Simulation summary

Compound & Symmetry & Functional & Remark & Computed band gap [eV] \\
\hline
AgC3O2N4H3 & P-1 & HSE & - & 4.7 \\
AgCrF4 & P21/c & HSE & - & 3.5 \\
TbIrIn & P-62m & r²SCAN & 4f levels left out & 0.0 \\
Ni$_2$Ga$_2$Si & P-3m1 & r²SCAN & - & 0.0 \\
Li3Zn2SbO6 & C2/m & HSE & - & 4.5 \\
Ca$_4$Ce$_3$NpN$_8$ & R-3m & HSE & - & 1.8 \\
Mn$_5$CrO$_{12}$ & C2/m & r2SCAN+U+rVV10 & - & 0.7 \\
HgNiO & Cmmm & r²SCAN & - & 0.0 \\
Cs$_2$U(PO$_4$)$_2$ & P-3m1 & HSE & - & 3.3 \\
Ba$_8$Sr$_6$Ni & R-3 & r²SCAN & - & 0.0 \\
RuSi64 & P-43m & HSE & - & 0.8 \\
RbMgGaF$_6$ & Imma & HSE & - & 8.0 \\
KAu(SO$_4$)$_2$ & P-1 & HSE & - & 3.4 \\
BaCu$_3$O$_4$ & Cmmm & HSE & - & 2.7 \\
barium magnesium tantalum oxide & P-3m1 & GW (G0W0@r2SCAN) & - & 5.4 \\
Rh6In2C & P4/mmm & HSE & - & 0.0 \\
TiPdCuAl & F-43m & r²SCAN & - & 0.0 \\
Na2InO2F & Pmmn & HSE & - & 3.6 \\
ordered In$_{2.5}$Ga$_{0.5}$Cl$_4$ & F-43m & HSE & - & 3.6 \\
Pr2ZnPdO6 & P21/c & HSE & 4f levels left out & 3.0 \\
C6H10O3 & P-1 & HSE & - & 3.7 \\
TlNpCl$_6$ & P-31c & HSE & - & 1.9 \\
NpFeRh2 & P4/mmm & r²SCAN & - & 0.0 \\
ordered CrSe$_{1.5}$S$_{0.5}$ & P3m1 & HSE & - & 0.4 \\
CsTlPb & Cm & r²SCAN & - & 0.0 \\
Tl$_5$SbS$_4$Cl$_2$ & Amm2 & HSE & - & 1.9 \\
AcInO$_2$Se & P2$_1$/m & r²SCAN & - & 2.0 \\
GdThTe4 & Imm2 & HSE & - & 0.0 \\
C$_{15}$H$_{15}$Cl$_5$Cu$_5$N$_3$S$_3$ & Cm & r2SCAN+rVV10 & - & 1.6 \\
YScNi4 & F-43m & r²SCAN & - & 0.0 \\
Sr$_2$AgGe & P2$_1$/m & r²SCAN & - & 0.0 \\
Ag$_2$P$_2$O$_7$ & C2/m & HSE & - & 2.1 \\